We ran r2SCAN+rVV10 on a free-standing (101) film of 5 cation layers cut from tetragonal (P42/nmc) HfO2 (indexed on a 3.6 × 3.6 × 5.2 Å cell, bare) (remark: not checked against measurements) and found that its energy of the crystal that it was cut from relative to the bulk monoclinic (P21/c) phase is 127.8 meV per cation.
We ran DD-r2SCAN on a vacancy of O next to a vacancy of O in wurtzite ZnO (P63mc) (net spin 1 μB at charge +3 and 0 μB at charge +2) (remark: one charge is never the lowest (negative U); the pair isn't bound at some charges; such values missed their lab check) and found that its vertical emission energy if radiative (electron capture at charge +3) is 1.26 eV and its vertical photoionization energy (hole release from charge +3) is 2.09 eV.
We ran HSE06 on B on Si's site next to interstitial H in α-quartz SiO2 (P3221) (net spin 1 μB at charge +1 and 0 μB at charge 0) (remark: one vibration describes it poorly; such values missed their lab check) and found that its effective phonon energy (charge +1, along the +1/0 configuration coordinate) is 39 meV, its Huang Rhys factor (charge 0, from the geometry of charge +1) is 53, its effective phonon energy (charge 0, along the +1/0 configuration coordinate) is 28 meV and its emission width at 0 K (electron capture at charge +1) is 0.60 eV.
When the gas-phase dissociative ionization e⁻ + acnac → CH3C(O)CHC(CH3)NCH2 + H⁺ + 2 e⁻ (parent molecule: the neutral radical of the 4-methylamino-3-penten-2-onato ligand) is calculated with PBE0-D3(BJ)//ωB97X-D3(BJ) (remark: not checked against measurements), the thermochemical threshold energy at 0 K is 15.66 eV.
When the reaction Ru(tmm)(CO)3* → Ru(CH2C(CH)CH2)(CO)3* + H* on Al-terminated RuAl(100) precovered with 1.9 tmm per nm² (1.61 nm² cell, tmm: trimethylenemethane) is calculated with RPBE//rev-vdW-DF2 (remark: the reactant is unbound in this method, so this means little), the activation barrier from the adsorbed reactant is 1.29 eV.
When single Ag atom on freestanding monolayer 1H-TaS<sub>2</sub> with an O_S substitutional defect in the upper face (TS for passing through the sheet) is calculated with rev-vdW-DF2, the height above the sheet's mid-plane is -0.06 Å, the Bader charge of Ag is 0.24 e, the Hirshfeld moment of Ag is 0.00 μB, the net spin moment is 0 μB, the shortest Ag-S distance is 2.43 Å and the shortest Ag-Ta distance is 2.73 Å.
When 3-hexyne adsorbed on Si(100)-(2×1), with one OH and one H on each dimer, and every OH on the same side of the row (coverage 0.85 per nm², intact) is calculated with r2SCAN+rVV10 (remark: at best metastable, as a reacted form is lower in r2SCAN+rVV10), the deformation energy of the surface is 0.22 eV, the deformation energy of the adsorbate is 0.00 eV, the interaction energy of the deformed adsorbate and surface is -0.84 eV and the nonlocal dispersion term of the adsorption energy is -0.29 eV.
We ran PBEsol on rescaled r2SCAN geometries on a free-standing 2.96 nm thick (100) film of TiN (Fm-3m) (14 atomic layers) (remark: not checked against measurements) and found that its excess energy over the bulk crystal (0 K) is 0.058 eV/atom and its excess energy per nominal surface area (0 K) is 1.48 J/m².
We ran r2SCAN on HSE06 geometries on Co on Ga's site in InGaZnO4 (P2/m) (Ga and Zn ordered in rows, charge +1, spin 3/2, about Cs symmetry, nucleus: O with 1 Co at 1.86 Å, 2 Zn at 2.01 Å and 1 Ga at 2.16 Å, 1.86 Å from the atom with the most spin) (remark: the ground state is unsure; in a test radical the isotropic part was over 25% off the all-electron value) and found that its isotropic ¹⁷O hyperfine coupling a is -19.6 MHz and its axial ¹⁷O hyperfine coupling b (A∥ = a + 2b) is 5.08 MHz.
We ran r2SCAN+rVV10 on an N atom (bonded to 2 C and Zr; one of 2 alike) of intact adsorbed Zr(NMe2)4 on Ir(111)-(2×2)-O (θ = 1/4, fcc sites) (adsorbed at an areal density of 0.98/nm²) and found that its bond length N-C is 1.45 Å, its bond length N-Zr is 2.07 Å and its height above the adsorbate-free surface's top heavy atom is 2.5 Å.
When the Mo(C<sub>2</sub>H<sub>5</sub>)I<sub>3</sub> + H → MoI<sub>3</sub> + C<sub>2</sub>H<sub>6</sub> reaction with all species adsorbed on Mo(110) is calculated with harmonic transition-state theory on r2SCAN+rVV10//rev-vdW-DF2 (remark: the same calculation in rev-vdW-DF2 missed its lab check on barriers; further bonds break past the saddle), the log10 of the forward rate constant in s⁻¹ (200 °C, per site at unit coverages) is 2.9, the log10 of the forward rate constant in s⁻¹ (300 °C, per site at unit coverages) is 4.7 and the log10 of the forward rate constant in s⁻¹ (400 °C, per site at unit coverages) is 5.9.
When Sn in place of one Rh atom in the top plane of the Rh(100) surface is calculated with r2SCAN+rVV10 on rescaled rev-vdW-DF2 geometries (remark: the same calculation in rev-vdW-DF2 missed its lab check on pure metals), the substitution energy (Sn taken from solid α-Sn, Rh returned to solid Rh) is -2.24 eV and the segregation energy (from the like site 3.7 Å deep, negative if this site is favored) is -1.65 eV.
We ran r2SCAN on an O vacancy with added 2 F near the interface of HfO2 on Si(001) (0.3 Å into the amorphous HfO2 from interface 1, the upper (001) face of Si against HfO2) (remark: one site in one model; the defect moves or rebonds away from this site; a nearby site is lower; not checked against measurements) and found that its passivation reaction energy (negative if exothermic) exchanging atoms with F2 molecules (Fermi level at mid-gap of Si) is -8.77 eV and its passivation reaction energy (negative if exothermic) from 2 HF, releasing H2 (Fermi level at mid-gap of Si) is -3.13 eV.
When the protolytic cleavage of a ligand from PtCl2(CO)2 by HN(CH3)2 yielding Pt(N(CH3)2)Cl(CO)2 and HCl in the gas phase is calculated with collision-limit rate theory on CCSD(T)//ωB97X-D3(BJ) (remark: the same calculation in ωB97M-V missed its lab check on rates; no saddle was found, and the real rate may be far lower), the log10 of an upper bound on the rate constant in cm³ molecule⁻¹ s⁻¹ (100 °C, high-pressure limit) is -20.8, the log10 of an upper bound on the rate constant in cm³ molecule⁻¹ s⁻¹ (200 °C, high-pressure limit) is -18.7, the log10 of an upper bound on the rate constant in cm³ molecule⁻¹ s⁻¹ (300 °C, high-pressure limit) is -17.2 and the log10 of an upper bound on the rate constant in cm³ molecule⁻¹ s⁻¹ (400 °C, high-pressure limit) is -16.2.
We ran r2SCAN+rVV10 on a substrate-free HfO<sub>2</sub> film 6 cation layers thick, cut parallel to the (-111) plane of the monoclinic P21/c crystal (1 Hf of the outermost cation layer replaced by Be, with 1 O vacancy, per 44 Å² cell, no adsorbates) (remark: not checked against measurements; the k-mesh can miss a band edge) and found that its ionisation energy (face near the dopants) is 7.07 eV, its ionisation energy (far face) is 6.75 eV, its electron affinity (face near the dopants) is 2.97 eV, its electron affinity (far face) is 2.65 eV and its calculated band gap (counting any surface states) is 4.1 eV.
When Ga-P cleavage by aqueous acetic acid in a Ga(OH)<sub>2</sub>(H<sub>2</sub>O)-PH<sub>2</sub> cluster representing GaP (3 additional explicit waters, etchant concentration 1 mol L⁻¹, via initial coordination of the entering ligand to the metal, not the lowest route located) is calculated with r2SCAN-D4/SMD//B3LYP-D4 (remark: this method missed its lab check; the metal has fewer neighbors than in many solids, so may react far more easily than its film; the metal may hold too few waters; ωB97M-V's barriers on metals are below measured ones), the Gibbs energy barrier at 25 °C (largest rise from the reactants or any minimum reached first) is 62.1 kJ/mol.
When an F atom (bonded to S; F-S 1.56 Å; one of 2 alike) of gaseous sulfur tetrafluoride (SF4) (molecule in isolation) is calculated with RPBE ΔSCF on r2SCAN+rVV10 geometries, the core-level F 1s binding energy (from the vacuum level, calibrated to one measured line) is 694.79 eV and the core-level F 1s binding-energy shift (relative to F bonded to H in gaseous HF) is 0.48 eV.
When the reaction C2H2(g) → C2H2* (addition to dangling bonds; one C atom bonds to each site) at an atom of a step's edge and the lower terrace's nearest (bare C and bare Si) on otherwise H-covered 4H-SiC(0001) with bilayer steps (2.62 nm² cell) is calculated with r2SCAN+rVV10 (remark: not checked against measurements), the reaction energy (from the separated reactants to the product) is -4.86 eV.
When outward hopping of atomic H at the Al(111) facet (areal density 2.0 H atoms/nm², from the strongest binding site no more than 2.15 Å below the surface to the strongest one on it) is calculated with RPBE on rescaled rev-vdW-DF2 geometries, the overall barrier (without zero-point energy) is 0.11 eV.
When a Hf atom (bonded to 3 N and 5 C) of intact adsorbed HfCp(NMe2)3 on pristine NiAl (110) facet (adsorbed at an areal density of 1.08/nm²) is calculated with PBEsol ΔSCF on r2SCAN+rVV10 geometries (remark: not checked against measurements; the hole is probably overscreened in this small cell; a charge-transfer final state, so the main line may lie higher; less sure for a transition metal in a compound), the core-level Hf 4f7/2 binding-energy shift (relative to Hf bonded to 3 N and 5 C in gaseous HfCp(NMe2)3, after adding the adsorbate-free surface's work function) is 0.67 eV.
We ran transition-state theory on r2SCAN+rVV10 (no better than guessing on published processes) on the initial uptake of tricarbonyl(trimethylenemethane)ruthenium after the inhibitor benzenethiol (100 Pa; a full layer wherever it stays) on clean ruthenium (0001) versus OH-terminated amorphous SiO<sub>2</sub> (4.1 OH/nm²) (precursor partial pressure 10 Pa) (remark: this method missed its lab check on sticking probabilities; first steps on ideal surfaces, not a film's selectivity; one patch of a glass that a learned potential made; the reference surface relaxed to a lower form; the slab has a lower form; this approach missed its lab check on selectivity; uptake on Ru(0001) is rough) and found that its log10 of the uptake rate on Ru(0001) over that on SiO2 (150 °C) is -5.0.
We ran r2SCAN-D4 on a saddle from the learned potential OrbMol-v2 on the gas-phase oxidative addition IrCp(CO) + NH3 → IrH(NH2)Cp(CO) (remark: not checked against measurements; DFT didn't confirm this saddle; strong spin-orbit coupling is left out) and found that its transition-state electronic energy relative to the separated reactants (triplet path) is 129.3 kJ/mol.
We ran PBEsol on wurtzite GaN containing 16.7 at.% lanthanum relative to total cations ((0001) growth plane, +3% biaxial strain, disorder represented by a single quasi-random Ga<sub>40</sub>La<sub>8</sub>N<sub>48</sub> supercell) (remark: not checked against measurements) and found that its static permittivity perpendicular to c (at fixed strain) is 14.53 and its static permittivity along c (at fixed strain) is 16.01.
When C in place of one N atom 2.4 Å below the N-terminated ε-TaN(10-11) surface is calculated with rev-vdW-DF2 (remark: this method missed its lab check on pure metals; reference state: run without spin, though it may be magnetic), the segregation energy (from the like site 4.8 Å deep, negative if this site is favored) is -0.11 eV.